Calculated properties

We ran r²SCAN on HSE06 geometries on osmium on the gallium site in GaN (gallium nitride) (charge +2, spin 1/2, about Cs symmetry, nucleus: Ga with 4 N at 1.91 to 2.05 Å, 3.21 Å from the atom with the most spin, mean of 2 alike) (remark: the isotropic part lacks core polarization; in a test radical the isotropic part was over 25% off the all-electron value) and found that its A_iso(⁶⁹Ga) is 53.5 MHz and its axial hyperfine coupling constant b of ⁶⁹Ga (with A∥ = a + 2b) is 6.73 MHz.

We ran DD-PBE0 on HSE06 geometries on Li on Ga's site next to Zr on Ga's site in β-Ga2O3 (space group C2/m) (charge +1, spin 1, on the Ga site with 4 O at a mean 1.84 Å and the Ga site with 6 O at a mean 2.00 Å, about C1 symmetry, nucleus: Ga with 6 O at 1.92 to 2.09 Å, 2.02 Å from the atom with the most spin) (remark: the isotropic part lacks core polarization) and found that its A_iso(⁶⁹Ga) is -31.7 MHz and its axial hyperfine coupling constant b of ⁶⁹Ga (with A∥ = a + 2b) is -0.31 MHz.